{"formula": "CuRhAl12", "sg": "R-3, rhombohedral", "xc": "MACE-MPA-0 (machine-learned potential)", "elastic constant C44 [GPa]": 30.13, "Poisson's ratio (Voigt–Reuss–Hill average)": 0.382, "isotropic aggregate VP [km s⁻¹]": 5.904, "polycrystalline shear wave velocity [km s⁻¹]": 2.580, "θD from elastic constants [K]": 347.8}